{"compound": "dissociation of Ta(NH2)3⁺ into Ta(NH2)2 and NH2⁺ in the gas phase", "method": "ωB97M-V//ωB97X-D3(BJ)", "remark": "not checked against measurements", "dissociation energy at 0 K [eV]": 9.73}
{"compound": "InP", "space_group": "F-43m", "system": "cleavage through a sheet of interstitial H in the (110) plane, 8.11 H per nm² or 2 per primitive cell of the plane, neutral cell, cut between atomic planes 2.09 Å apart, with In and P outermost on both sides", "method": "r2SCAN meta-GGA", "remark": "the guests' form in the crystal is probably only metastable; on a k-mesh that may miss the band edges", "computed band gap (rigidly separated, far apart) [eV]": 0.40}
{"compound": "the gas-phase dissociative electron attachment e⁻ + MoF5 → MoF4⁻ + F", "method": "ωB97M-V//ωB97X-D3(BJ)", "remark": "not checked against measurements", "thermochemical threshold energy at 0 K [eV]": 1.50}
{"compound": "the gas-phase dissociative ionization e⁻ + MnO2F → MnO2 + F⁺ + 2 e⁻", "method": "CCSD(T)//ωB97X-D3(BJ)", "remark": "not checked against measurements; some of this molecule's thresholds have a large triples correction; a ground state's spin is unsure; spin-contaminated", "thermochemical threshold energy at 0 K [eV]": 21.93}
{"compound": "bare Cu(111)", "system": "C atom (bonded to N and 2 C; C-N 1.36 Å, C-C 1.39 to 1.41 Å) of intact adsorbed benzotriazole, coverage 1.14 per nm²", "method": "r2SCAN ΔSCF on r2SCAN+rVV10 geometries", "remark": "not checked against measurements", "core-level C 1s binding-energy shift (relative to C bonded to N and 2 C in gaseous benzotriazole, 1.36, 1.39 and 1.41 Å from its heavy neighbours, after adding the adsorbate-free surface's work function) [eV]": -0.67, "initial-state part of the C 1s shift (relative to C bonded to N and 2 C in gaseous benzotriazole, 1.36, 1.39 and 1.41 Å from its heavy neighbours, after adding the adsorbate-free surface's work function) [eV]": 1.79, "final-state (screening) part of the C 1s shift (relative to C bonded to N and 2 C in gaseous benzotriazole, 1.36, 1.39 and 1.41 Å from its heavy neighbours, after adding the adsorbate-free surface's work function) [eV]": -2.46}
{"compound": "HfBr3 adsorbed on Hf/N-terminated HfN(100)", "method": "rev-vdW-DF2", "remark": "this method missed its lab check on binding energies", "harmonic free energy of adsorption at 10 Pa (200 °C) [eV]": -2.77, "harmonic free energy of adsorption at 10 Pa (300 °C) [eV]": -2.48, "harmonic free energy of adsorption at 10 Pa (400 °C) [eV]": -2.19}
{"compound": "interstitial H in amorphous In-Ga-Zn oxide (In:Ga:Zn = 2:2:1)", "system": "168-atom sample no. 7", "method": "HSE06 + transition-state theory with r2SCAN prefactors", "remark": "a learned potential made the glass; the activation energy is too high, to judge by measurements", "activation energy of the defect's diffusivity (charge +1, 100 to 400 °C) [eV]": 1.19, "log10 of the diffusivity's Arrhenius prefactor in cm²/s (charge +1, 100 to 400 °C)": -1.4}
{"compound": "InGaZnO4 (amorphous)", "system": "O atom (bonded to 1 In, 1 Ga and 1 Zn; 2.81 Å from the defect) at interstitial H (charge -1; as H on metal; nearest metals In at 1.9 Å, In at 2.0 Å, Ga at 3.2 Å, Ga at 3.3 Å and Ga at 3.4 Å)", "method": "LAK on r2SCAN geometries", "remark": "such values missed their lab check; a learned potential made the glass; usually not the lowest form at this charge; includes a lasting rearrangement of the glass", "quadrupole coupling C_Q of ¹⁷O [MHz]": 4.54}